MACE-MPA-0+D3(BJ) (machine-learned potential) predicts that a neutral vacant Se site (VSe) (site 2 of 2) in gamma-GaSe (space group R3m) (52-site supercell, μ_Se at the Se-rich limit) has a defect formation energy of 2.64 eV.
DFT-PBE predicts that rocksalt YN (space group Fm$\bar{3}$m) has a theoretical band gap of 0.20 eV. Experimentally, it has a band gap of 1.5 eV.
HSE06@PBE predicts that cubic ordered AlSb$_{0.75}$As$_{0.25}$ (space group P$\bar{4}$3m) has a theoretical band gap of 1.31 eV.
PBE0@PBE predicts that monoclinic ordered Hf$_{0.5}$Zr$_{0.5}$O$_2$ (space group P2$_1$/m) has a theoretical smallest direct gap of 7.072 eV.
DFT-r2SCAN gives a neutral Re vacancy in ZrReSi (space group P31m) (27-atom cell) a density of states within about 0.4 eV of the Fermi level of 0.349 states/eV per atom.
DFT-PBEsol predicts that the (100) surface of In4GaTe5 (space group C2/m) (12.4 Å film) has a surface energy of 0.41 J/m².
r2SCAN+D3(BJ)-ATM gives a neutral interstitial F atom (F$_{i}$) in orthorhombic SiSe$_2$ (space group Ibam) (36 atoms per supercell) a net spin moment of the cell of 0.970 μB and a largest spin moment on one atom of 0.143 μB.
DFT-PBEsol gives a neutral Ga-on-Al antisite (GaAl) in monoclinic Li$_3$Al$_2$GaO$_6$ (space group C2/m) (48-atom simulation cell, with respect to the elemental phases) a defect formation energy of 3.02 eV.
DFT-PBEsol gives orthorhombic ordered AgInTe$_{0.5}$Se$_{1.5}$ (space group Fmm2) a shear modulus (Hill average) of 14.00 GPa, a Young's modulus (Hill average) of 38.51 GPa, a highest zone-centre vibration of the computed cell of 199.4 cm⁻¹, an energy of mixing from AgInTe2 and AgInSe2 in the P-4m2 structure of 5.716 meV/atom, a Poisson's ratio (Hill average) of 0.375 and a longitudinal speed of sound in a polycrystal of 3.450 km/s.
MACE-MPA-0 (machine-learned potential) gives rhombohedral MgHfO$_3$ (space group R$\bar{3}$) a bulk modulus of 143 GPa.
DFT-PBE predicts that the (001) surface of YGaO3 (space group C2/m) (18.1 Å film) has a theoretical band gap of 1.73 eV.
DFT-PBEsol predicts that the (11-20) surface of TiHfCN (space group R3m) (4.7 Å film) (remark: doubtful: it includes the strain energy of another functional's geometry) has a surface energy of 3.56 J/m².